* ordered PbS0.625Se0.375 in Pmm2, neutral native selenium interstitial (Se(i)), 32-atom supercell, elemental reference states: vdW-DF-cx (remark: doubtful: it includes the strain energy of another functional's geometry) E_f 1.37 eV
* AlSeO4F in P-1, neutral fluorine monovacancy (VF), 28-atom supercell, elemental reference states: r²SCAN+D3(BJ)-ATM (remark: doubtful: the cell, or its vacuum, may be too small for this result) E_f 5.88 eV
* In2GaAl3P6 in P3m1, neutral In vacancy (site 2 of 2), 36-atom cell, from the pure elements: r2SCAN E_f 4.10 eV
* AsNbO4 in P-1, neutral Cu interstitial, 36-atom cell, from the pure elements: r²SCAN+D3(BJ) E_f 1.86 eV
* ordered Cd0.5Hg0.5Se0.25Te0.75 in Pmm2, neutral tellurium monovacancy (VTe) (site 1 of 2), 32-atom supercell, elemental reference states: MS-B86bl (remark: doubtful: it includes the strain energy of another functional's geometry) E_f 1.64 eV
* BaTiNiP2 in I-4m2, neutral nickel-on-titanium antisite defect (NiTi), 25-atom supercell, elemental reference states: PBEsol (remark: doubtful) E_f 1.67 eV
* C3Se2Cl4 in P2_1/m, neutral chlorine monovacancy (VCl) (site 3 of 3), 36-atom supercell, elemental reference states: rVV10 E_f 2.74 eV
* HfNbZn2 in P4/mmm, neutral zinc monovacancy (VZn), 32-atom supercell, elemental reference states: PBEsol E_f 2.31 eV